[rev-vdW-DF2//r2SCAN+rVV10] α-quartz SiO2(10-10) with 7.6 vicinal silanols per 100 Å², etch step (*O)3Si(OH) + H2O(g) + H2O(g) → (*O)2Si(OH)2 + *OH + H2O(g) (H2O breaking the Si-O back bond, with a second H2O as the proton's relay), 1.31 nm² cell (remark: r2SCAN+rVV10 missed its lab check on barriers; a better way to the gas may need less; a lower path may exist): overall barrier (largest rise from any state to a later one, desorption included) = 2.99 eV